Calculated properties

Task: estimate the DFT (PBEsol) result for Nb-site Zr in TaNb2W4Mo [Pmmm] (sublattice concentration 1/8).
Answer: substitution energy 0.58 eV

Q: What does DFT (r2SCAN) give for Zn-site Li in ScZr2Rh4Zn [R-3m] (sublattice concentration 1/4)?
A: The substitution energy is 0.31 eV.

Q: What does DFT (LDA) give for Mg-site Cu in ordered CaMg0.5Zn1.5 [P6_3/mmc] (sublattice concentration 1/6) (remark: doubtful: it includes the strain energy of another functional's geometry)?
A: The substitution energy is -0.04 eV.

Q: What does r²SCAN+D3(BJ)-ATM give for Al-site Te in chalcopyrite CuAlSe2 [I-42d] (sublattice concentration 1/8) (remark: doubtful: it includes the strain energy of another functional's geometry)?
A: The substitution energy is 4.07 eV.

Task: estimate the DFT (PBEsol) result for Nb-site Lu in rhombohedral LiNbO3 [R3c] (sublattice concentration 1/8) (remark: doubtful: the cell isn't fully relaxed).
Answer: substitution energy 3.74 eV

Task: estimate the DFT (r2SCAN) result for V substituting for Pt in B20 PtAl [P213] (1 in 16).
Answer: substitution energy 1.96 eV

Q: What does SevenNet-l3i5 (machine-learned potential) give for La-site Y in LaScZn2 [P4/mmm] (sublattice concentration 1/8)?
A: The substitution energy is -0.05 eV.

Q: What does DFT (PBEsol) give for Br-site Se (6-fold site) in CsLi2BaBr5 [P4/mmm] (sublattice concentration 1/20)?
A: The substitution energy is 3.00 eV.

Q: What does hybrid DFT (HSE06) give for Zn-site Bi in LiNbO3-type ZnSnO3 [R3c] (sublattice concentration 1/8)?
A: The substitution energy is 3.60 eV.

Q: What does r²SCAN+SOC give for Hg substituting for Zn in CdZnGeO4 [Imma] (1 in 4)?
A: The substitution energy is 3.20 eV.

Task: estimate the r²SCAN+D3(BJ)-ATM result for Nb-site Ru in orthorhombic perovskite KNbO3 (sublattice concentration 1/8).
Answer: substitution energy 7.05 eV

Q: What does DFT (LDA) give for Cd-site Sn in chalcopyrite CdGeAs2 [I-42d] (sublattice concentration 1/8) (remark: doubtful: it includes the strain energy of another functional's geometry)?
A: The substitution energy is 0.96 eV.

Task: estimate the DFT (PBEsol) result for Ni-site Cu (site 2 of 4) in Sc3Ni7P4 [C2/m] (sublattice concentration 1/14).
Answer: substitution energy 0.58 eV

Q: What does DFT (r2SCAN) give for Ru-site Cu (8-fold site) in Ru2RhCoAl4 [R3m] (sublattice concentration 1/8)?
A: The substitution energy is 0.42 eV.

Q: What does DFT (PBEsol) give for N substituting for O in RuO2 [Pa-3] (1 in 32)?
A: The substitution energy is 2.52 eV.

Task: estimate the DFT (r2SCAN) result for Ge-site As (next to 3 Ge and 1 Sn) in Sn5Ge3Si4 [P3m1] (sublattice concentration 1/9) (remark: doubtful).
Answer: substitution energy 0.26 eV

Task: estimate the SevenNet-l3i5 (machine-learned potential) result for N-site As in chalcopyrite ZnSnN2 [I-42d] (sublattice concentration 1/16).
Answer: substitution energy 1.32 eV

Q: What does DFT (LDA) give for As substituting for Bi (site 3 of 3) in Y4SbBi3 [P2/c] (1 in 12) (remark: doubtful: it includes the strain energy of another functional's geometry)?
A: The substitution energy is -1.04 eV.

Q: What does hybrid DFT (HSE06) give for Zr-site Nb (site 3 of 3) in Zr5C3N2 [C2/m] (sublattice concentration 1/15)?
A: The substitution energy is 1.28 eV.

Q: What does DFT (PBEsol) give for Al-site Ge (next to 6 Al and 6 Ti) in HfGa2-type TiAl2 (sublattice concentration 1/16)?
A: The substitution energy is -0.01 eV.

Q: What does r²SCAN+rVV10 give for B-site C (3-fold site) in Ti3B4 [C2/m] (sublattice concentration 1/20) (remark: doubtful: it includes the strain energy of another functional's geometry)?
A: The substitution energy is 0.80 eV.

Task: estimate the DFT (r2SCAN) result for Si-site Cr (site 2 of 2) in two-layer pseudowollastonite (CaSiO3) (sublattice concentration 1/6).
Answer: substitution energy 3.48 eV

Task: estimate the BLYP result for Si-site Al in LaScRhSi2 [I-4m2] (sublattice concentration 1/10) (remark: doubtful: it includes the strain energy of another functional's geometry).
Answer: substitution energy 0.43 eV

Task: estimate the DFT (LDA) result for Bi-site Zr in Ca2BiAsO6 [Cmc2_1] (sublattice concentration 1/4) (remark: doubtful: it includes the strain energy of another functional's geometry).
Answer: substitution energy -5.42 eV

Task: estimate the r²SCAN+rVV10 result for Ge-site Sn (9-fold site) in BaPd6Ge4 [P-6m2] (sublattice concentration 1/12).
Answer: substitution energy 0.01 eV

Task: estimate the DFT (r2SCAN) result for Ir-site Pt (site 1 of 4) in Sc2HfIr9 [P4/mmm] (sublattice concentration 1/18).
Answer: substitution energy -0.42 eV

Q: What does hybrid DFT (HSE06) give for Sb-site Sn (site 3 of 4) in Na3InSb2 [P2_1/c] (sublattice concentration 1/16)?
A: The substitution energy is 1.30 eV.

Q: What does SevenNet-l3i5 (machine-learned potential) give for Fe substituting for Ni in Hf3NiSi3 [C2/m] (1 in 6)?
A: The substitution energy is 0.24 eV.

Task: estimate the SevenNet-l3i5 (machine-learned potential) result for As-site S in CuAsTe3 [P2_1] (sublattice concentration 1/8) (remark: doubtful).
Answer: substitution energy -0.17 eV

Q: What does DFT (PBEsol) give for Mo-site W in ordered SnMoS3.5Te0.5 [Cm] (sublattice concentration 1/6)?
A: The substitution energy is 0.15 eV.

Q: What does DFT (PBEsol) give for Co substituting for Ga in orthorhombic LaGaO3 [Pnma] (1 in 8) (remark: doubtful: two programs disagree under PBEsol)?
A: The substitution energy is 3.19 eV.

Task: estimate the hybrid DFT (HSE06) result for Hf substituting for Sc in Sc3MoO6 [R-3] (1 in 12).
Answer: substitution energy 1.68 eV